First-principles data

The (001) surface of Pd2Au in Cmcm (4.0 Å film) was studied in DFT-PBEsol, where its specific surface energy equals 1.72 J/m2.